DFT results

We ran GFN1-xTB (tight binding) on wurtzite BN (under 7.5 GPa) and found that its calculated VBM–CBM gap is 9.81 eV. When BN (hexagonal, P63/mmc) at ambient pressure is measured, the band gap is 5.9 eV.
We ran PBE0@PBE on ZnTe (under 1.5 GPa) and found that its calculated VBM–CBM gap is 3.07 eV. Experiment gives ZnTe (F-43m) at ambient pressure a band gap of 2.3 eV (300 K).
When wurtzite ZnO in P63mc (at 7.5 GPa) is calculated with HSE06@PBE, the calculated VBM–CBM gap is 2.69 eV. In the lab, ZnO (adamantine, P63mc) at ambient pressure shows a band gap of 3.3 eV (300 K).
When TaNbW2 in #123 is calculated with PBE, the calculated VBM–CBM gap is 0.00 eV.